Task: estimate the HSE06 result for monoclinic ordered Ta$_{0.25}$Nb$_{0.75}$P (Cm).
Answer: calculated band gap 0.00 eV